First-principles data

Within SCAN, a selenium dopant on an arsenic site in As2Bi4S3 (#164) (1 of 8 replaced) (remark: doubtful: it includes the strain energy of another functional's geometry) is found to have a substitution energy of -0.49 eV.
Within rVV10, a fluorine dopant on a sulfur site (next to 1 Mo and 2 Nb) in Mo2NbReS8 (#25) (1 of 16 replaced) is found to have a substitution energy of -2.01 eV.